Computed values

Task: estimate the LAK result for Be2Nb3 [P4/mbm] (remark: not checked against measurements).
Answer: combined area of the spin-up and spin-down Fermi surfaces 32.4 Å⁻², Fermi velocity averaged over the Fermi surface 3.92 ×10⁵ m/s and g(EF), electronic density of states per atom at the Fermi level 0.803 states/(eV atom)